Within DFT (r2SCAN), Pd₄Pt₅Ga₄ (space group I4/m, no. 87) is found to have a worst-axis resistivity scaling figure of merit ρ_0 × λ of 19.8 ×10⁻¹⁶ Ω m². Within r2SCAN+rVV10, K2PtRh2Se6 (space group C2/m) is found to have an average Bader charge of K of 0.80 e, an average Bader charge of Pt of 0.20 e, an average Bader charge of Rh of 0.36 e and an average Bader charge of Se of -0.42 e. Within DFT (r2SCAN), TiTaAlC (space group P6̄m2, no. 187) is found to have a reflectivity at 450 nm of 44 %, a reflectivity at 550 nm of 41 %, a reflectivity at 633 nm of 46 % and a reflectivity at 650 nm of 47 %. Ba₂IrZn (space group R3m, no. 160) was studied in r2SCAN+rVV10, where its modulus of rigidity equals 6.3 GPa, its E-modulus equals 17.1 GPa, its Poisson's ratio equals 0.37, its ρ_calc equals 6.13 g cm⁻³, its bulk modulus equals 17.6 GPa and its universal anisotropy index A^U equals 9.8. Ba₂ZnGa₃Ge₄ (space group P4̄m2, no. 115) was studied in DFT (r2SCAN), where its C_abs/V of a small sphere in water (400–700 nm) equals 11 μm²/μm³ and its C_abs/V of a small sphere in water (700–1350 nm) equals 4.9 μm²/μm³. Sc5Mn2C7 (space group Cmmm) was studied in DFT (r2SCAN), where its worst-axis resistivity scaling figure of merit ρ_0 × λ equals 276 ×10⁻¹⁶ Ω m². C₆H₂K₂N₂O₄ (space group Pnma, no. 62) was studied in r2SCAN + spin-orbit coupling, where its magnitude of the valence-band spin splitting equals 0.00 meV, its VB spin-splitting coefficient α equals 0.00 eV Å, its conduction-electron spin splitting equals 0.00 meV and its spin-splitting parameter α of the conduction band equals 0.00 eV Å. Within DFT (r2SCAN), CsK₂SbF₆ (space group R3, no. 146) is found to have an average Bader charge of Cs of 0.92 e, an average Bader charge of K of 0.89 e, an average Bader charge of Sb of 2.20 e and an average Bader charge of F of -0.82 e. Within r2SCAN+rVV10, C₂₀H₁₈CdN₂O₁₀ (space group P1̄, no. 2) is found to have a 2p orbital population per N atom (occupied states) of 3.0, a band center ε_2p − E_VBM of occupied N states of -7.25 eV, a 1s orbital population per H atom (occupied states) of 0.6, a band center ε_1s − E_VBM of occupied H states of -7.12 eV, a 4d orbital population per Cd atom (occupied states) of 10 and a band center ε_4d − E_VBM of occupied Cd states of -7.29 eV. Within r2SCAN+U, AlVW₂O₈ (space group P2/c, no. 13) is found to have a V spin moment magnitude (with SOC) of 1.57 μB and a W spin moment magnitude (with SOC) of 0.39 μB. V₂P₃O₁₀ (space group P2₁/m, no. 11) was studied in r2SCAN+U shifted to the HSE06 gap, where its refractive index in the long-wavelength limit equals 1.96, its high-frequency dielectric constant equals 3.85, its optical anisotropy Δn in the long-wavelength limit equals 0.681, its optical birefringence at 589 nm equals 0.358, its optical absorption edge at 1 μm⁻¹ (direct transitions only) equals 1.65 eV and its calculated absorption onset energy minus bandgap equals 0.02 eV. Within DFT (r2SCAN), Mn2RhSe4 (space group C2/m) is found to have a ΔH_f of -0.7 eV atom⁻¹.